DFT results

rigid-ion Morse (force field) predicts that Ca2SiGeO6 in Fm-3m has a Hill shear modulus of 114.9 GPa, a polycrystalline Young's modulus (Hill) of 294.5 GPa, a highest Gamma-point phonon wavenumber of the calculated cell of 999.9 cm^-1, an isotropic Poisson ratio (VRH) of 0.281, an aggregate compressional wave velocity V_P of 9.099 km s⁻¹ and an isotropic aggregate V_S of 5.020 km s⁻¹.